Computed values

Formula & Space group & Theory & Result & lab value \\
\hline
antimony trioxide (Sb₂O₃) & #62 & PBE & density 4.97 g/cm³; energy above competing phases 91 meV/atom; cohesive energy 4.14 eV/atom & Sb2O3 (phase not stated): cohesive energy 4.14 eV per atom (heats of formation); Sb2O3 (valentinite, orthorhombic, Pccn): density 5.8292 g/cm³ (X-ray) \\
GdZrReB6 & Pmma & r2SCAN & net magnetic moment 0.8 μB per atom & - \\
Mg₃VO₄ & #11 & r2SCAN & formation energy -2.8 eV per atom & - \\
AlBN₂ & #14 & HSE06 & calculated band gap 4.7 eV & - \\
L12 Pt₃Pb & - & r2SCAN & density 19.19 g/cm³; energy above competing phases 35 meV/atom; cohesive energy 5.08 eV/atom; states at Fermi level 0.29 per eV per atom & - \\
Hg11Ga4P4Cl16 & C2/m & HSE06 & calculated band gap 2.7 eV & - \\
stannite Cu2CdSnSe4 & I-42m & r2SCAN+rVV10 & density 5.79 g/cm³; energy above competing phases 9 meV/atom; cohesive energy 3.42 eV/atom; states at Fermi level 0.00 per eV per atom & density 5.76 g/cm³ (tetragonal) \\
antimony sulfoiodide (SbSI) & #166 & rev-vdW-DF2 & calculated band gap 1.1 eV & SbSI (phase not stated): band gap 2.0 eV (approximate value) \\
LiOsWO₆ & #146 & r2SCAN+rVV10 & formation energy -1.9 eV per atom & - \\
Na₂SnCl₄ & #74 & r2SCAN & bulk modulus 21 GPa & - \\
V₂Al & #139 & r2SCAN & volume 14 Å³ per atom & - \\
LiAcTl₂ & #225 & r2SCAN & formation energy -0.4 eV per atom & - \\